Crystal	Symmetry	Case	Functional	Remark	Formation energy ΔE<sub>f</sub> with the Fermi level at the center of the bandgap [eV]
Ca3Al3NbSi2O14	P321	F on O's site, site 2d at 1/3 2/3 0.78, in the growth that favours it most	r2SCAN with HSE06 band edges	further charges may be stable	-0.27
Sr<sub>6</sub>ScAl(BO<sub>3</sub>)<sub>6</sub>	R-3	Be<sub>B</sub>, at the chemical potential limit most favorable to the defect	r2SCAN with HSE06 band edges	-	0.05
SrTiSiO<sub>5</sub>	C2/c	P<sub>Si</sub>, at the chemical potential limit most favorable to the defect	r2SCAN with HSE06 band edges	further charges may be stable	-1.11
BaPdS2	Cmcm	Y on Ba's site, in the growth that favours it most	r2SCAN+rVV10 with HSE06 band edges	further charges may be stable	0.90
Sr<sub>2</sub>In<sub>2</sub>O<sub>5</sub>	C2/m	La<sub>Sr</sub>, at the chemical potential limit most favorable to the defect	r2SCAN with HSE06 band edges	-	-0.73
HfSnS<sub>3</sub>	Pnma	Hf<sub>Sn</sub>, at the chemical potential limit most favorable to the defect	r2SCAN+rVV10 with HSE06 band edges	further charges may be stable	1.69
Rb2ThF6	P-62m	interstitial F, in the growth that favours it most	r2SCAN with HSE06 band edges	-	-0.49
Ba<sub>4</sub>B<sub>2</sub>ON<sub>4</sub>	Cmce	C<sub>O</sub>, at the chemical potential limit most favorable to the defect	r2SCAN with HSE06 band edges	-	3.41
Ca<sub>2</sub>CuZn<sub>2</sub>P<sub>3</sub>	P6<sub>3</sub>/mmc	La<sub>Ca</sub>, at the chemical potential limit most favorable to the defect	r2SCAN with HSE06 band edges	-	0.67
MgSn(BO3)2	R-3	F on O's site, in the growth that favours it most	r2SCAN with HSE06 band edges	-	0.88
orthorhombic LaYO<sub>3</sub>	Pnma	Mg<sub>La</sub>, at the chemical potential limit most favorable to the defect	r2SCAN with HSE06 band edges	further charges may be stable	0.12
Lu2Sn2O7	Fd-3m	interstitial Lu, in the growth that favours it most	r2SCAN with HSE06 band edges	further charges may be stable	3.70
ordered Cd<sub>0.75</sub>Zn<sub>0.25</sub>O	Pmn2<sub>1</sub>	In<sub>Cd</sub>, Wyckoff site 4b, x = 0.25, y = 0.33, z = 0.5, growth conditions minimizing the defect formation energy	r2SCAN with HSE06 band edges	further charges may be stable; Its formation energy is below zero at every Fermi level, so either the crystal takes up this defect in bulk, or a competing phase that would limit it isn't listed	-1.43
GaS	R-3m	N<sub>S</sub>, at the chemical potential limit most favorable to the defect	r2SCAN+rVV10 with HSE06 band edges	-	1.40
TlRe<sub>3</sub>Se<sub>4</sub>Cl<sub>2</sub>	P-1	V<sub>Se</sub>, Wyckoff position 2i (0.46, 0.86, 0.9), at the chemical potential limit that most favours the defect	r2SCAN+rVV10 with HSE06 band edges	-	1.73
Sr4BiI5	C2/m	O on Bi's site, in the growth that favours it most	r2SCAN+rVV10 with HSE06 band edges	-	1.41